Calculated properties

formula; system; method; remark; result
reaction IrCp(CO)2* → IrCp(CO)* + CO* on Ir(211) precovered with 7.7 CO per nm²; 1.82 nm² cell; harmonic transition-state theory on r2SCAN+rVV10//rev-vdW-DF2; "the same calculation in rev-vdW-DF2 missed its lab check on clean surfaces' barriers; may be too fast, as any rise to the separated fragments isn't counted"; log10 of the reactive sticking coefficient at 300 °C, neglecting site blocking by the layer 0.0
conversion of adsorbed 1,3-cyclohexadiene into cyclo[CH2CHCHCHCHCH]* and H* on Mo(110) precovered with 1.7 C6H6/nm²; 1.75 nm² cell, chd: 1,3-cyclohexadiene; harmonic transition-state theory on rev-vdW-DF2; "this method missed its lab check on clean surfaces' barriers; any barrier to entering the layer is left out; may be too fast, as any rise to the separated fragments isn't counted"; log10 of the reactive sticking coefficient at 300 °C, neglecting site blocking by the layer 0.0
Cl transfer to the surface (SiCl4* → SiCl3* + Cl*) on the Si-terminated (112) slab of tetragonal MoSi2 with a preadsorbed Br layer of 6.5 atoms nm⁻²; 1.24 nm² cell; harmonic transition-state theory on rev-vdW-DF2; "this method missed its lab check on clean surfaces' barriers; the layer has a lower arrangement that the search missed; the surface itself rearranges; the layer rearranges into a higher form than its reference, and a lower one may exist; may be too fast, as any rise to the separated fragments isn't counted"; log10 of the reactive sticking coefficient at 300 °C, neglecting site blocking by the layer -17.2
Ru(acac)2(CO)2* → Ru(CH3C(O)CHC(CH2)O)(acac)(CO)2* + H* (acac = acetylacetonate) on Ru(0001) with a preadsorbed C2H5 layer of 4.4 per nm²; 1.59 nm² cell, acac: acetylacetonate; harmonic transition-state theory on optB88-vdW//rev-vdW-DF2; "the same calculation in rev-vdW-DF2 missed its lab check on clean surfaces' barriers; the layer rearranges into a higher form than its reference, and a lower one may exist; the search may have missed a lower arrangement of the layer; any barrier to entering the layer is left out; may be too fast, as any rise to the separated fragments isn't counted"; log10 of the reactive sticking coefficient at 300 °C, neglecting site blocking by the layer 0.0
Cl transfer to the surface (WOCl4* → WOCl3* + Cl*) on the Si-terminated (112) slab of tetragonal WSi2 with a preadsorbed H layer of 7.2 atoms nm⁻²; 1.24 nm² cell; harmonic transition-state theory on RPBE//rev-vdW-DF2; "the layer rearranges into a higher form than its reference, and a lower one may exist; any barrier to entering the layer is left out; DFT didn't follow the whole path; may be too fast, as any rise to the separated fragments isn't counted"; log10 of the reactive sticking coefficient at 300 °C, neglecting site blocking by the layer -10.4
Si2H6(a) → SiH3SiH2(a) + H(a) on Si-terminated TaSi2(10-12) predosed to a coverage of 9.2 Cl atoms/nm²; 1.53 nm² cell; harmonic transition-state theory on RPBE//rev-vdW-DF2; "the layer has a lower arrangement that the search missed; the surface itself rearranges; counts from the reactant's rearranged layer; the top may be too high, as its layer is in a higher form than the reactant's; may include a further rebuilding of the surface; the layer is metastable; no saddle was found on the path"; log10 of the reactive sticking coefficient at 300 °C, neglecting site blocking by the layer -28.2
the reaction Rh(cod)(Cp)* → Rh(cyclo[CCHCHCHCH])(cod)* + H* on Rh(211) precovered with 1.1 (Cp) per nm²; 1.78 nm² cell, cod: 1,5-cyclooctadiene; harmonic transition-state theory on rev-vdW-DF2; "this method missed its lab check on clean surfaces' barriers; may be too fast, as any rise to the separated fragments isn't counted"; log10 of the reactive sticking coefficient at 300 °C, neglecting site blocking by the layer 0.0
MoI4(a) → MoI3(a) + I(a) on Si-terminated Mo3Si(110) predosed to a coverage of 14.8 H atoms/nm²; 1.35 nm² cell; harmonic transition-state theory on r2SCAN+rVV10//rev-vdW-DF2; "the same calculation in rev-vdW-DF2 missed its lab check on clean surfaces' barriers; the layer rearranges into a higher form than its reference, and a lower one may exist; may be too fast, as any rise to the separated fragments isn't counted"; log10 of the reactive sticking coefficient at 300 °C, neglecting site blocking by the layer 0.0
Cl-transfer step from adsorbed Al(CH3)Cl2 to the Co(0001) surface, Al(CH3)Cl2* → Al(CH3)Cl* + Cl*; -; harmonic transition-state theory on optB88-vdW//rev-vdW-DF2; "the same calculation in rev-vdW-DF2 missed its lab check on barriers; further bonds break past the saddle"; reactive sticking coefficient at 300 °C (log10) 0.0
reaction SiH3N(CH3)2* → N(CH3)2* + SiH3* on Ni/Si-terminated NiSi(111) precovered with 1.9 (EtCp) per nm²; 1.54 nm² cell; harmonic transition-state theory on optB88-vdW//rev-vdW-DF2; "the same calculation in rev-vdW-DF2 missed its lab check on clean surfaces' barriers; any barrier to entering the layer is left out; may be too fast, as any rise to the separated fragments isn't counted"; log10 of the reactive sticking coefficient at 300 °C, neglecting site blocking by the layer -1.7
elementary step *SiH3N(CH3)2 → *SiH2N(CH3)2 + *H on Si-terminated C54-TiSi2(111) in the presence of 4.4 preadsorbed CH3CH(CH3)O per nm²; 1.36 nm² cell; harmonic transition-state theory on r2SCAN+rVV10//rev-vdW-DF2; "the same calculation in rev-vdW-DF2 missed its lab check on clean surfaces' barriers; the layer has a lower arrangement that the search missed; the surface itself rearranges; counts from the reactant's rearranged layer; the top may be too high, as its layer is in a higher form than the reactant's; the search may have missed a lower arrangement of the layer; may be too fast, as any rise to the separated fragments isn't counted"; log10 of the reactive sticking coefficient at 300 °C, neglecting site blocking by the layer -17.1
reaction Al(CH3)2Cl* → Al(CH3)Cl* + CH3* on Al-terminated RuAl(100) precovered with 2.5 acac per nm²; 1.61 nm² cell, acac: acetylacetonate; harmonic transition-state theory on rev-vdW-DF2; "this method missed its lab check on clean surfaces' barriers; the saddle has no imaginary mode on a rigid slab; any barrier to entering the layer is left out; may be too fast, as any rise to the separated fragments isn't counted"; log10 of the reactive sticking coefficient at 300 °C, neglecting site blocking by the layer -0.7